{"compound": "Ge4Se3S", "space_group": "#2", "system": "sulfur-site tellurium, ordered alloy, chemical potentials referenced to the elemental phases", "method": "HSE06", "remark": "not checked against measurements", "defect formation energy E^f for a mid-gap Fermi level [eV]": 0.56, "preferred defect charge q with the electron chemical potential at mid-gap [e]": 0.00, "E_form at the VBM (q = 0) [eV]": 0.56}
{"compound": "Ge4SeS3", "space_group": "#2", "system": "germanium-site lead, ordered alloy, Wyckoff position 2i, CN = 3 (S), d_avg = 2.44 Å, Δμ = 0 relative to the pure elements", "method": "HSE06", "remark": "not checked against measurements", "defect formation energy E^f for a mid-gap Fermi level [eV]": -0.55, "preferred defect charge q with the electron chemical potential at mid-gap [e]": 0.00, "E_form at the VBM (q = 0) [eV]": -0.55}